When neutral Te on the Si site (Te(Si)) in Sc8Si3Te4Se (R-3m) (32-atom cell, from the pure elements) is calculated with PET-OMAD-S (machine-learned potential), the defect formation energy is -1.0 eV. We ran PET-OMat-S (machine-learned potential) on a neutral Sc vacancy (V(Sc)) (site 2 of 5) in Sc5Te2 (Cmcm) (28-atom cell, Sc-rich) and found that its defect formation energy is 0.6 eV. When a neutral Sr vacancy in Ba2SrIn (P4mm) (32-atom cell, from the pure elements) is calculated with r2SCAN meta-GGA, the defect formation energy is 1.6 eV. We ran SevenNet-0 (machine-learned potential) on a neutral H interstitial defect (H(i)) in RuIrO4 (I41md) (24-atom cell, from the pure elements) and found that its defect formation energy is -0.5 eV. When a neutral Sb vacancy (V(Sb)) (site 7 of 7) in In3Ga4Sb7 (P1) (28-atom cell, from the pure elements) is calculated with HSE06 hybrid DFT (remark: doubtful: it includes the strain energy of another functional's geometry), the defect formation energy is 2.9 eV. We ran GGA-PBEsol on a neutral Au vacancy (V(Au)) in LaAu2Zn2 (I4/mmm) (25-atom cell, from the pure elements) and found that its defect formation energy is 1.6 eV. When neutral Zn on the La site (Zn(La)) (12-fold site) in La3ScZn4 (P4/mmm) (32-atom cell, from the pure elements) is calculated with PET-OMat-S (machine-learned potential), the defect formation energy is 0.6 eV. When neutral Pt on the Zr site (Pt(Zr)) in Zr2PtPdGa2 (P-6m2) (36-atom cell, from the pure elements) is calculated with PET-OMat-S (machine-learned potential), the defect formation energy is 1.2 eV. When neutral Ir on the Pd site (Ir(Pd)) (next to 12 Pd) in IrPd7 (Fm-3m) (32-atom cell, Ir-rich) is calculated with HSE06 hybrid DFT (remark: doubtful: it includes the strain energy of another functional's geometry), the defect formation energy is 0.7 eV. When a neutral Ti-on-Al antisite in HfTi5AlC3 (R3m) (40-atom cell, from the pure elements) is calculated with r2SCAN meta-GGA, the defect formation energy is 1.3 eV. We ran r²SCAN+SOC on neutral Cu on the Pt site (Cu(Pt)) (next to 4 Hf and 8 Pt) in HfPt6Cu (P4/mmm) (32-atom cell, from the pure elements) and found that its defect formation energy is 0.5 eV. When a neutral P-on-Sb antisite in In4P3Sb (R3m) (32-atom cell, from the pure elements) is calculated with SevenNet-l3i5 (machine-learned potential), the defect formation energy is -0.4 eV. We ran vdW-DF-cx on a neutral La vacancy (V(La)) in MgLaCu (P-62m) (27-atom cell, from the pure elements) (remark: doubtful: it includes the strain energy of another functional's geometry) and found that its defect formation energy is 2.8 eV. We ran r2SCAN meta-GGA on a neutral W vacancy (Vac(W)) (site 4 of 4) in VW4CN4 (P3m1) (40-atom cell, from the pure elements) and found that its defect formation energy is -1.3 eV. We ran HSE06 hybrid DFT on neutral Al on the Ga site (Al(Ga)) (site 4 of 4) in Ga2Al2N3As (Cm) (32-atom cell, from the pure elements) (remark: doubtful: it includes the strain energy of another functional's geometry) and found that its defect formation energy is -1.2 eV. When neutral Se on the Ta site (Se(Ta)) (next to 6 Se) in TaWSe3Te (P3m1) (36-atom cell, from the pure elements) is calculated with MACE-MPA-0 (machine-learned potential) (remark: doubtful: it includes the strain energy of another functional's geometry), the defect formation energy is 3.6 eV.